Simulation summary

compound	case	functional	remark	result
pair of neutral Xe and Au atoms in vacuum	lowest electronic state found, classical scattering by the repulsive part of the potential, by centre-of-mass energy	scalar-relativistic CCSD(T)	not checked against measurements	momentum-transfer cross section at 100 eV 5.93 Å²; momentum-transfer cross section at 300 eV 3.94 Å²
an isolated pair of neutral Sb and Pb atoms	lowest electronic state found, classical scattering by the repulsive part of the potential, by centre-of-mass energy	scalar-relativistic r²SCAN	not checked against measurements	momentum-transfer cross section at 100 eV 5.98 Å²; momentum-transfer cross section at 300 eV 3.97 Å²; momentum-transfer cross section at 1000 eV 2.32 Å²; momentum-transfer cross section at 3000 eV 1.30 Å²
pair of neutral Si and Sn atoms in vacuum	lowest electronic state found, classical scattering by the repulsive part of the potential, by centre-of-mass energy	scalar-relativistic ωB97M-V	not checked against measurements	momentum-transfer cross section at 100 eV 3.87 Å²; momentum-transfer cross section at 300 eV 2.35 Å²; momentum-transfer cross section at 1000 eV 1.23 Å²
pair of neutral Cr and Tc atoms in vacuum	lowest electronic state found, classical scattering by the repulsive part of the potential, by centre-of-mass energy	scalar-relativistic PBE0	not checked against measurements	momentum-transfer cross section at 100 eV 3.51 Å²; momentum-transfer cross section at 300 eV 2.31 Å²; momentum-transfer cross section at 1000 eV 1.34 Å²; momentum-transfer cross section at 3000 eV 0.700 Å²
an isolated pair of neutral V and Br atoms	lowest electronic state found, classical scattering by the repulsive part of the potential, by centre-of-mass energy	scalar-relativistic PBE0	not checked against measurements	momentum-transfer cross section at 100 eV 3.96 Å²; momentum-transfer cross section at 300 eV 2.41 Å²; momentum-transfer cross section at 1000 eV 1.22 Å²; momentum-transfer cross section at 3000 eV 0.603 Å²
pair of neutral N and Au atoms in vacuum	lowest electronic state found, classical scattering by the repulsive part of the potential, by centre-of-mass energy	scalar-relativistic r²SCAN	not checked against measurements	momentum-transfer cross section at 100 eV 2.83 Å²; momentum-transfer cross section at 300 eV 1.74 Å²; momentum-transfer cross section at 1000 eV 0.909 Å²; momentum-transfer cross section at 3000 eV 0.434 Å²
pair of neutral N and Lu atoms in vacuum	lowest electronic state found, classical scattering by the repulsive part of the potential, by centre-of-mass energy	scalar-relativistic CCSD(T)	not checked against measurements; less sure, as one determinant describes the pair poorly	momentum-transfer cross section at 100 eV 2.59 Å²; momentum-transfer cross section at 300 eV 1.62 Å²; momentum-transfer cross section at 1000 eV 0.833 Å²; momentum-transfer cross section at 3000 eV 0.398 Å²
an isolated pair of neutral Ne and Xe atoms	lowest electronic state found, classical scattering by the repulsive part of the potential, by centre-of-mass energy	scalar-relativistic Hartree-Fock	the same calculation in r2SCAN missed its lab check on noble gases' repulsion below 80 eV	momentum-transfer cross section at 100 eV 3.65 Å²; momentum-transfer cross section at 300 eV 2.18 Å²; momentum-transfer cross section at 1000 eV 1.07 Å²; momentum-transfer cross section at 3000 eV 0.496 Å²
an isolated pair of neutral B and Ge atoms	lowest electronic state found, classical scattering by the repulsive part of the potential, by centre-of-mass energy	scalar-relativistic Hartree-Fock	not checked against measurements	momentum-transfer cross section at 100 eV 2.11 Å²; momentum-transfer cross section at 300 eV 1.11 Å²; momentum-transfer cross section at 1000 eV 0.504 Å²; momentum-transfer cross section at 3000 eV 0.200 Å²
an isolated pair of neutral Cl and Au atoms	lowest electronic state found, classical scattering by the repulsive part of the potential, by centre-of-mass energy	scalar-relativistic LDA	not checked against measurements	momentum-transfer cross section at 100 eV 4.10 Å²; momentum-transfer cross section at 300 eV 2.62 Å²; momentum-transfer cross section at 1000 eV 1.45 Å²; momentum-transfer cross section at 3000 eV 0.745 Å²
an isolated pair of neutral N and In atoms	lowest electronic state found, classical scattering by the repulsive part of the potential, by centre-of-mass energy	scalar-relativistic ωB97M-V	not checked against measurements	momentum-transfer cross section at 100 eV 2.79 Å²; momentum-transfer cross section at 300 eV 1.63 Å²; momentum-transfer cross section at 1000 eV 0.812 Å²; momentum-transfer cross section at 3000 eV 0.363 Å²
pair of neutral O and F atoms in vacuum	lowest electronic state found, classical scattering by the repulsive part of the potential, by centre-of-mass energy	scalar-relativistic r²SCAN	not checked against measurements; the basis may hold a barely bound electron too tightly	momentum-transfer cross section at 100 eV 1.32 Å²; momentum-transfer cross section at 300 eV 0.748 Å²; momentum-transfer cross section at 1000 eV 0.324 Å²; momentum-transfer cross section at 3000 eV 0.114 Å²
an isolated pair of neutral O and Ir atoms	lowest electronic state found, classical scattering by the repulsive part of the potential, by centre-of-mass energy	scalar-relativistic PBE0	not checked against measurements	momentum-transfer cross section at 100 eV 2.75 Å²; momentum-transfer cross section at 300 eV 1.75 Å²; momentum-transfer cross section at 1000 eV 0.942 Å²; momentum-transfer cross section at 3000 eV 0.460 Å²
an isolated pair of neutral I and Hf atoms	lowest electronic state found, classical scattering by the repulsive part of the potential, by centre-of-mass energy	scalar-relativistic Hartree-Fock	not checked against measurements	momentum-transfer cross section at 100 eV 6.03 Å²; momentum-transfer cross section at 300 eV 3.77 Å²; momentum-transfer cross section at 1000 eV 2.10 Å²; momentum-transfer cross section at 3000 eV 1.18 Å²
pair of neutral P and Lu atoms in vacuum	lowest electronic state found, classical scattering by the repulsive part of the potential, by centre-of-mass energy	scalar-relativistic MP2	not checked against measurements; less sure, as one determinant describes the pair poorly	momentum-transfer cross section at 100 eV 3.93 Å²; momentum-transfer cross section at 300 eV 2.43 Å²; momentum-transfer cross section at 1000 eV 1.26 Å²
pair of neutral Cl and Cd atoms in vacuum	lowest electronic state found, classical scattering by the repulsive part of the potential, by centre-of-mass energy	scalar-relativistic Hartree-Fock	not checked against measurements; the basis may hold a barely bound electron too tightly	momentum-transfer cross section at 3000 eV 0.638 Å²
pair of neutral Ne and Mn atoms in vacuum	lowest electronic state found, classical scattering by the repulsive part of the potential, by centre-of-mass energy	scalar-relativistic Hartree-Fock	not checked against measurements	momentum-transfer cross section at 100 eV 2.69 Å²; momentum-transfer cross section at 300 eV 1.40 Å²; momentum-transfer cross section at 1000 eV 0.658 Å²; momentum-transfer cross section at 3000 eV 0.296 Å²
pair of neutral Hf and Pb atoms in vacuum	lowest electronic state found, classical scattering by the repulsive part of the potential, by centre-of-mass energy	scalar-relativistic LDA	not checked against measurements	momentum-transfer cross section at 100 eV 5.87 Å²; momentum-transfer cross section at 300 eV 3.84 Å²; momentum-transfer cross section at 1000 eV 2.26 Å²; momentum-transfer cross section at 3000 eV 1.32 Å²
an isolated pair of neutral Ca and Kr atoms	lowest electronic state found, classical scattering by the repulsive part of the potential, by centre-of-mass energy	scalar-relativistic PBE0	not checked against measurements	momentum-transfer cross section at 100 eV 4.48 Å²; momentum-transfer cross section at 300 eV 2.54 Å²; momentum-transfer cross section at 1000 eV 1.21 Å²; momentum-transfer cross section at 3000 eV 0.587 Å²
pair of neutral H and O atoms in vacuum	lowest electronic state found, classical scattering by the repulsive part of the potential, by centre-of-mass energy	scalar-relativistic LDA	not checked against measurements	momentum-transfer cross section at 100 eV 0.372 Å²; momentum-transfer cross section at 300 eV 0.151 Å²; momentum-transfer cross section at 1000 eV 0.0381 Å²
pair of neutral K and Rh atoms in vacuum	lowest electronic state found, classical scattering by the repulsive part of the potential, by centre-of-mass energy	scalar-relativistic PBE0	not checked against measurements	momentum-transfer cross section at 100 eV 3.81 Å²; momentum-transfer cross section at 300 eV 2.39 Å²; momentum-transfer cross section at 1000 eV 1.31 Å²; momentum-transfer cross section at 3000 eV 0.647 Å²
pair of neutral O and Re atoms in vacuum	lowest electronic state found, classical scattering by the repulsive part of the potential, by centre-of-mass energy	scalar-relativistic MP2	not checked against measurements	momentum-transfer cross section at 100 eV 2.70 Å²; momentum-transfer cross section at 300 eV 1.72 Å²; momentum-transfer cross section at 1000 eV 0.921 Å²; momentum-transfer cross section at 3000 eV 0.449 Å²
an isolated pair of neutral Tc and Tl atoms	lowest electronic state found, classical scattering by the repulsive part of the potential, by centre-of-mass energy	scalar-relativistic MP2	not checked against measurements	momentum-transfer cross section at 100 eV 5.57 Å²; momentum-transfer cross section at 300 eV 3.60 Å²
an isolated pair of neutral Cu and Hf atoms	lowest electronic state found, classical scattering by the repulsive part of the potential, by centre-of-mass energy	scalar-relativistic MP2	not checked against measurements; less sure, as one determinant describes the pair poorly	momentum-transfer cross section at 100 eV 4.06 Å²; momentum-transfer cross section at 300 eV 2.66 Å²
an isolated pair of neutral Ti and I atoms	lowest electronic state found, classical scattering by the repulsive part of the potential, by centre-of-mass energy	scalar-relativistic CCSD(T)	not checked against measurements; less sure, as one determinant describes the pair poorly	momentum-transfer cross section at 100 eV 4.88 Å²; momentum-transfer cross section at 300 eV 2.95 Å²; momentum-transfer cross section at 1000 eV 1.49 Å²; momentum-transfer cross section at 3000 eV 0.758 Å²
an isolated pair of neutral C and Au atoms	lowest electronic state found, classical scattering by the repulsive part of the potential, by centre-of-mass energy	scalar-relativistic PBE0	not checked against measurements	momentum-transfer cross section at 100 eV 2.69 Å²; momentum-transfer cross section at 300 eV 1.65 Å²; momentum-transfer cross section at 1000 eV 0.840 Å²; momentum-transfer cross section at 3000 eV 0.391 Å²
pair of neutral Ne and Au atoms in vacuum	lowest electronic state found, classical scattering by the repulsive part of the potential, by centre-of-mass energy	scalar-relativistic r²SCAN	not checked against measurements	momentum-transfer cross section at 100 eV 3.54 Å²; momentum-transfer cross section at 300 eV 2.15 Å²; momentum-transfer cross section at 1000 eV 1.11 Å²; momentum-transfer cross section at 3000 eV 0.549 Å²
pair of neutral H and Rh atoms in vacuum	lowest electronic state found, classical scattering by the repulsive part of the potential, by centre-of-mass energy	scalar-relativistic MP2	not checked against measurements	momentum-transfer cross section at 100 eV 1.03 Å²; momentum-transfer cross section at 300 eV 0.510 Å²; momentum-transfer cross section at 1000 eV 0.181 Å²; momentum-transfer cross section at 3000 eV 0.0577 Å²
pair of neutral Ne and Si atoms in vacuum	lowest electronic state found, classical scattering by the repulsive part of the potential, by centre-of-mass energy	scalar-relativistic PBE0	not checked against measurements	momentum-transfer cross section at 100 eV 2.20 Å²; momentum-transfer cross section at 300 eV 1.27 Å²; momentum-transfer cross section at 1000 eV 0.518 Å²; momentum-transfer cross section at 3000 eV 0.207 Å²
pair of neutral Cr and Re atoms in vacuum	lowest electronic state found, classical scattering by the repulsive part of the potential, by centre-of-mass energy	scalar-relativistic LDA	not checked against measurements	momentum-transfer cross section at 100 eV 3.79 Å²; momentum-transfer cross section at 300 eV 2.56 Å²; momentum-transfer cross section at 1000 eV 1.51 Å²; momentum-transfer cross section at 3000 eV 0.833 Å²
pair of neutral Tc and Cd atoms in vacuum	lowest electronic state found, classical scattering by the repulsive part of the potential, by centre-of-mass energy	scalar-relativistic MP2	not checked against measurements	momentum-transfer cross section at 100 eV 5.08 Å²; momentum-transfer cross section at 300 eV 3.20 Å²; momentum-transfer cross section at 1000 eV 1.84 Å²; momentum-transfer cross section at 3000 eV 1.01 Å²
pair of neutral Rh and I atoms in vacuum	lowest electronic state found, classical scattering by the repulsive part of the potential, by centre-of-mass energy	scalar-relativistic CCSD(T)	not checked against measurements	momentum-transfer cross section at 100 eV 5.37 Å²